| crystal | symmetry | method | direct-transition absorption onset at α = 1 × 10⁴ cm⁻¹ [eV] | computed absorption edge offset above Eg [eV] | direct-transition absorption onset at α = 10 × 10⁴ cm⁻¹ [eV] | optical absorption coefficient for vertical transitions at a wavelength of 589 nm [per μm] | limiting efficiency of a 0.5-micrometre-thick solar cell based on the direct absorption spectrum [%] |
|---|---|---|---|---|---|---|---|
| NiAs2O4 | P4_2/mbc | r2SCAN+U shifted to the HSE06 gap | 4.40 | 0.43 | 4.76 | 0.00 | 0.0 |
| LaAs3O9 | C222_1 | r2SCAN shifted to the HSE06 gap | 5.83 | 0.60 | 6.26 | 0.00 | 0.0 |
| RbPbRhF6 | Imma | r2SCAN shifted to the HSE06 gap | 3.19 | 0.24 | 6.36 | 0.00 | 2.6 |
| LaInTeO6 | P-31c | r2SCAN shifted to the HSE06 gap | 5.30 | 0.53 | 5.78 | 0.00 | 0.0 |
| UO2Cl2 | Pnma | r2SCAN shifted to the HSE06 gap + spin-orbit coupling | 3.09 | 0.00 | 3.17 | 0.00 | 3.6 |
| RbTlPaBr6 | P-31c | r2SCAN+rVV10 shifted to the HSE06 gap | 4.57 | 1.29 | 5.71 | 0.00 | 0.1 |
| ordered AlSI0.5Cl0.5 | Cm | r2SCAN+rVV10 shifted to the HSE06 gap | 4.36 | 1.59 | 5.45 | 0.00 | 0.6 |
| KFeO2 | Pbca | r2SCAN+U shifted to the HSE06 gap | 4.74 | 0.00 | 4.76 | 0.00 | 0.0 |
| KScSiS4 | P2_1 | r2SCAN shifted to the HSE06 gap | 3.55 | 0.16 | 3.90 | 0.00 | 1.1 |
| Bi3BO6 | Pnma | r2SCAN shifted to the HSE06 gap | 3.59 | 0.36 | 3.88 | 0.00 | 0.9 |
| CsRb2Cl3 | Immm | r2SCAN+rVV10 shifted to the HSE06 gap | 6.31 | 0.06 | 7.02 | 0.00 | 0.0 |
| C16H14F3N5O | P2_1 | r2SCAN+rVV10 shifted to the HSE06 gap | 4.50 | 0.03 | 4.52 | 0.00 | 0.0 |
| CoMnCrO4 | P4_122 | r2SCAN+U shifted to the HSE06 gap | 3.36 | 0.21 | 3.65 | 0.00 | 1.8 |
| C8H12N6O7 | P2_1 | r2SCAN+rVV10 shifted to the HSE06 gap | 3.58 | 0.15 | 4.41 | 0.00 | 0.8 |
| RbAuF2 | P6_3/mmc | r2SCAN shifted to the HSE06 gap | 5.93 | 1.38 | 5.97 | 0.00 | 0.0 |
| Zn2HfF8 | C2/m | r2SCAN shifted to the HSE06 gap | 8.01 | 0.81 | 8.82 | 0.00 | 0.0 |